Simulation summary

| Crystal | Symmetry | Method | Remark | Result |
|---|---|---|---|---|
| Fe3Mg2Ni9P7 | P-6 | r2SCAN | - | E_hull (compound itself excluded from the hull) -3 meV atom⁻¹; DOS(E_F) 0.46 per eV per atom |
| Ru4Sc3Tc4Ti4W | Fm-3m | r2SCAN | - | E_hull (compound itself excluded from the hull) 100 meV atom⁻¹; DOS(E_F) 0.83 per eV per atom |
| Tc6CoIr3 | P21/m | r2SCAN | - | E_hull (compound itself excluded from the hull) 32 meV atom⁻¹; DOS(E_F) 0.60 per eV per atom |
| AlGe6Pt8Sn | Pm | r2SCAN | - | E_hull (compound itself excluded from the hull) 17 meV atom⁻¹ |
| CoGaSn | R-3m | r2SCAN | with spin-orbit coupling | E_hull (compound itself excluded from the hull) 141 meV atom⁻¹ |
| In2Ru3Zr2 | I4/mmm | r2SCAN | - | E_hull (compound itself excluded from the hull) 95 meV atom⁻¹; DOS(E_F) 0.17 per eV per atom |
| NbO2 | P21/c | r2SCAN | - | E_hull (compound itself excluded from the hull) 53 meV atom⁻¹; DOS(E_F) 0.07 per eV per atom |
| Al4Hg | P2_1/m | r2SCAN | - | E_hull (compound itself excluded from the hull) 34 meV atom⁻¹ |
| HgO32Sr23Zr4 | Cmmm | PBE0 | with spin-orbit coupling | E_hull (compound itself excluded from the hull) 31 meV atom⁻¹ |
| O20Ta19 | Cmmm | r2SCAN | - | E_hull (compound itself excluded from the hull) 43 meV atom⁻¹; cohesive energy 7.53 eV per atom; DOS(E_F) 0.22 per eV per atom |
| STa7 | P4/nmm | r2SCAN+D4 | with spin-orbit coupling | E_hull (compound itself excluded from the hull) 33 meV atom⁻¹ |
| GdNaO16Sn12Sr2 | Pm | r2SCAN | with spin-orbit coupling | E_hull (compound itself excluded from the hull) 107 meV atom⁻¹ |
| Bi2OS2 | P4/nmm | r2SCAN+D4 | - | E_hull (compound itself excluded from the hull) -6 meV atom⁻¹ |
| AlInPd2 | P4/mmm | r2SCAN | - | E_hull (compound itself excluded from the hull) 14 meV atom⁻¹; DOS(E_F) 0.31 per eV per atom |
| CsF2NbO5W | P1 | r2SCAN+rVV10 | - | E_hull (compound itself excluded from the hull) 12 meV atom⁻¹ |
| CdO6Sn2Zn | P-1 | r2SCAN | - | E_hull (compound itself excluded from the hull) 28 meV atom⁻¹ |
| GeMnO6Sr2 | Fm-3m | r2SCAN+rVV10 | - | E_hull (compound itself excluded from the hull) 38 meV atom⁻¹ |
| Mg2Na2OS2 | I4/mmm | r2SCAN+rVV10 | - | E_hull (compound itself excluded from the hull) 37 meV atom⁻¹ |
| O24PtSn8Sr7 | P4/mmm | r2SCANh | - | E_hull (compound itself excluded from the hull) 44 meV atom⁻¹ |
| W6PoSe5S6 | C2/m | r2SCAN+D4 | with spin-orbit coupling | E_hull (compound itself excluded from the hull) 61 meV atom⁻¹ |
| Hf2MgO6Sr | P4_2/nmc | r2SCAN | - | E_hull (compound itself excluded from the hull) 60 meV atom⁻¹ |
| NbRuSi2 | Pnma | r2SCAN | - | E_hull (compound itself excluded from the hull) 24 meV atom⁻¹; cohesive energy 6.16 eV per atom; DOS(E_F) 0.41 per eV per atom |
| AuInO2 | C2/m | r2SCAN | with spin-orbit coupling | E_hull (compound itself excluded from the hull) 51 meV atom⁻¹ |
| KBaPbF5 | P3m1 | r2SCAN+U | with spin-orbit coupling | E_hull (compound itself excluded from the hull) 53 meV atom⁻¹ |
| AgAu2In3O6 | C2/m | r2SCAN+rVV10 | - | E_hull (compound itself excluded from the hull) 21 meV atom⁻¹ |
| Hf3ReOsHg2 | Cmcm | r2SCAN | - | E_hull (compound itself excluded from the hull) 55 meV atom⁻¹; DOS(E_F) 0.48 per eV per atom |
| RbK6Li5Ba5Zn6GeF36 | Cm | r2SCAN | - | E_hull (compound itself excluded from the hull) 35 meV atom⁻¹ |
| Ta5NbIr4Pt2Al4Sb2 | C222 | r2SCAN | - | E_hull (compound itself excluded from the hull) 28 meV atom⁻¹ |
| Pd4Sb | C2/m | r2SCAN | - | E_hull (compound itself excluded from the hull) 37 meV atom⁻¹; DOS(E_F) 0.38 per eV per atom |
| LaMo2O8Tl | I-4 | r2SCAN | - | E_hull (compound itself excluded from the hull) 23 meV atom⁻¹ |
| BiLu3S6 | Ia-3 | r2SCAN | with spin-orbit coupling | E_hull (compound itself excluded from the hull) 35 meV atom⁻¹ |
| AgBiGa4Ni3Rh2 | Cmcm | r2SCAN | with spin-orbit coupling | E_hull (compound itself excluded from the hull) 89 meV atom⁻¹ |